DFT results

## bare Mo(110) surface, reaction Hf(NMe2)4 → C8H23HfN4* + H* (by C-H scission; Hf(NMe2)4 = tetrakis(dimethylamido)hafnium) at a full inhibitor layer of acetylacetone (enol) (bound by Hacac → C5H7O2* + ½ H2; 3.3 per nm²), 1.54 nm² surface unit cell, gas-phase pressure of 10 Pa
transition-state theory on optB88-vdW//r2SCAN+rVV10 results
remark: not checked against measurements; with estimated vibrations
Arrhenius activation energy of the reaction from the adsorbed state at 250 °C: 2.13 eV
log10 of the rate constant from the adsorbed state in s⁻¹ at 250 °C: -11.4
log10 of the reactive uptake coefficient at 250 °C: -22.6

## Ti(NMe2)4 adsorbed on β-Si3N4(0001) with 6.0 NH2 and 6.0 NH per nm², coverage 0.67 per nm², intact
rev-vdW-DF2//r2SCAN+rVV10 results
remark: not checked against measurements
ΔE<sub>ads</sub> (negative means binding): -0.71 eV